r²SCAN predicts that Se₃Ta₂ in P2₁/m (remark: has imaginary modes; without LO-TO splitting) has a maximum zone-center phonon frequency (no LO-TO splitting) of 282 cm^-1.
r²SCAN gives BaO₃Se in P2₁/m (T/K = 300) a phonon frequency below which 50% of the heat is carried for a grain size of 100 nm of 56 cm^-1 and a phonon frequency below which 90% of the heat is carried for a grain size of 100 nm of 386 cm^-1.
r2SCAN+U predicts that orthorhombic MnNdO₃ (remark: 4f levels left out) has an energy above the convex hull of 0.0 meV per atom, a ρ of 6.80 g cm⁻³ and a net non-4f magnetic moment of 4 μB per formula unit.
r2SCAN and HSE06 predicts that NaNd₂O₆Ru in P2₁/c has a max. polar LO freq. of 694 cm^-1.
r²SCAN predicts that Al₂Se₃ in Cc (T/K = 300) has a cubic anharmonic force as a percentage of the harmonic force at classical thermal displacements of 17, a percent 4-phonon contribution to τ⁻¹ of heat-carrying phonons of 12 and an off-diagonal contribution to lattice thermal conductivity in percent of 2.
r²SCAN predicts that MgMoN₂ in P6₃/mmc has an orientation-averaged linear expansion coefficient α(300 K) of 5.6 10⁻⁶/K, a mean αL (300–1000 K) of 7.2 10⁻⁶/K, a coefficient of thermal expansion at 300 K in the full quasiharmonic approximation of 5.7 10⁻⁶/K, a Gruneisen constant at 300 K of 1.48, a thermal pressure coefficient at 300 K of 4.3 MPa/K and a ΔVZP/V_static of 0.78 % of volume.
r2SCAN+U gives Co₂H₃O₉P₃Pb in Cm a computed electronic band gap of 3.53 eV.
r2SCAN and HSE06 gives BaRhTeO6 in P312 an elastic stiffness constant C11 of 199 GPa, an elastic stiffness constant C12 of 106 GPa, an elastic stiffness constant C13 of 55.9 GPa, an elastic stiffness constant C33 of 115 GPa, an elastic stiffness constant C44 of 34.0 GPa and an elastic stiffness constant C15 of -15.9 GPa.
r²SCAN gives F₄La₂S₂Sr in I4/mmm a max. polar LO freq. of 393 cm^-1.
HSE06 predicts that IrF5 in C2/c has an electronic contribution to the dielectric constant of 3.06, a RI of 1.75, a birefringence Δn of 0.200, an optical reflectivity at photon energies below Eg of 0.074 and an electronic polarizability αe of 7.34 Å³ per formula unit.
r2SCAN+rVV10 gives H₂O₇Ti₃ in C2/m (remark: has imaginary modes) a largest imaginary phonon frequency of -300 cm^-1, a frequency of the highest phonon mode of 3811 cm^-1 and a maximum longitudinal phonon frequency at the Gamma point of 3809 cm^-1.
HSE06 + spin-orbit coupling predicts that holes in Cu2BeSiTe4 in I-42m has a Seebeck coefficient at 300 K and a carrier concentration of 1e+18 cm⁻³ of 341 μV K⁻¹, a Seebeck coefficient at 300 K and a carrier concentration of 1e+19 cm⁻³ of 177 μV K⁻¹, a Seebeck coefficient at 300 K and a carrier concentration of 1e+20 cm⁻³ of 87 μV K⁻¹ and a Seebeck coefficient at 300 K and a carrier concentration of 1e+21 cm⁻³ of 30 μV K⁻¹.
r²SCAN gives As₄Be₂SiSn in I-4 a max. polar LO freq. of 552 cm^-1.
r²SCAN gives Ag₂GeHgS₃Se in Cm (remark: signs depend on the cell's orientation) a piezoelectric matrix element e11 (stress-charge form) of -0.07 C/m2, a piezoelectric matrix element e12 (stress-charge form) of 0.45 C/m2, a piezoelectric matrix element e13 (stress-charge form) of 0.24 C/m2, a piezoelectric matrix element e15 (stress-charge form) of 0.35 C/m2, a piezoelectric matrix element e24 (stress-charge form) of -0.41 C/m2 and a piezoelectric matrix element e26 (stress-charge form) of 0.05 C/m2.
r²SCAN predicts that tetragonal O₃PbTe (remark: signs depend on the cell's orientation) has a lattice-mediated part of the Pockels coefficient r33 of -4.47 pm/V, a lattice-mediated part of the Pockels coefficient r13 of -1.44 pm/V, a lattice-mediated part of the Pockels coefficient r51 of -0.08 pm/V and a lattice-mediated part of the Pockels coefficient r41 of 0.06 pm/V.
HSE06 + spin-orbit coupling predicts that BiCa₂MgN in P4/mmm has an undoped electrical conductivity over relaxation time at 300 K of 6.4 ×10¹⁸ per Ω m s, an undoped electrical conductivity over relaxation time at 600 K of 8.0 ×10¹⁸ per Ω m s and an undoped electrical conductivity over relaxation time at 900 K of 10 ×10¹⁸ per Ω m s.